First-principles data

(101) surface of α-cristobalite SiO2 with 4.9 Q³ silanols per nm², reaction Si-O-H* + Sn(NMe2)4 → Si-O-Sn(NMe2)3* + HNMe2 (next cycle's ligand exchange; following O-H* + SiCl4 → O-SiCl3* + HCl and then O-SiCl3* + H2O → O-SiCl2(OH)* + HCl and then O-SiCl2(OH)* + H2O → O-SiCl(OH)2* + HCl and then O-SiCl(OH)2* + H2O → O-Si(OH)3* + HCl; the grafted Si is bonded to one O of the surface), 1.63 nm² cell; transition-state theory on r2SCAN+rVV10 (remark: this method missed its lab check on barriers); log10 k for the surface reaction of the adsorbed reactant (k in s⁻¹, 100 °C) 10.4; log10 k for the surface reaction of the adsorbed reactant (k in s⁻¹, 200 °C) 10.9; log10 k for the surface reaction of the adsorbed reactant (k in s⁻¹, 300 °C) 11.3; log10 k for the surface reaction of the adsorbed reactant (k in s⁻¹, 400 °C) 11.5
β-Si3N4(0001) with 6.0 OH and 6.0 NH per nm², etch step (*N)2(*NH)Si(OH) + HF(g) + NH3(g) → (*N)2(*NH)SiF + H2O(g) + NH3(g) (HF replacing OH, with NH3 as the proton's relay), 1.50 nm² cell; transition-state theory on RPBE//r2SCAN+rVV10 (remark: r2SCAN+rVV10 missed its lab check on barriers; a higher saddle may lie on the way; a lower path may exist; a proton is already shared or passed in the adsorbed state; the saddle covers only a later part of the step; the surface is metastable, as it has a lower form); log₁₀ of the surface reaction rate constant k (s⁻¹) from the adsorbed state at 25 °C -13.7; log₁₀ of the surface reaction rate constant k (s⁻¹) from the adsorbed state at 250 °C -2.4; log₁₀ of the surface reaction rate constant k (s⁻¹) from the adsorbed state at 600 °C 3.7